Q: What does LAK give for ordered LaTa0.5Nb0.5N2O in Pm, monoclinic (cell parameters taken from Y2TaNbN4O2)?
A: The electron effective mass is 0.84 m_e.

Task: estimate the HSE06 result for In4Al2P5As in P3m1 (+1.6% biaxial strain in the (0001) plane, other dimensions held).
Answer: electron effective mass 0.11 m_e

Q: What does r2SCAN+D3(BJ) give for ordered SnTe0.25S1.75 in P3m1, trigonal (under biaxial strain of +3% in the (0001) plane)?
A: The electron effective mass is 0.47 m_e.

Task: estimate the HSE06 result for ordered Cd0.5Mg0.5S in I-42d, tetragonal (cell parameters taken from PbMgS2).
Answer: electron effective mass 0.22 m_e

Q: What does r2SCAN+D3(BJ)-ATM give for monoclinic benzene (C6H6) (under biaxial strain of +1.5% in the (001) plane)?
A: The electron effective mass is 1.43 m_e.

Q: What does r²SCAN give for Ca3Sc2O6 in I4/mmm, tetragonal?
A: The electron effective mass is 1.51 m_e.

Task: estimate the rVV10 result for C2H4N2Te2 in P21/c, monoclinic.
Answer: electron effective mass 1.17 m_e

Task: estimate the PBEsol result for Mg4TiSnO8 in P-1, triclinic (under biaxial strain of -1.5% in the (001) plane).
Answer: electron effective mass 0.94 m_e

Task: estimate the r²SCAN result for BeOsSi in I4mm, tetragonal.
Answer: electron effective mass 0.52 m_e

Q: What does HSE06 give for Lu2Cu2SrPbS6 in Amm2 (+0.75% uniaxial strain along [100]) (remark: doubtful)?
A: The electron effective mass is 0.60 m_e.

Task: estimate the vdW-DF2 result for C2H10N2S5 in P21212, orthorhombic.
Answer: electron effective mass 1.28 m_e

Task: estimate the PBEsol result for Y2NiZnO6 in C2/m, monoclinic.
Answer: electron effective mass 1.66 m_e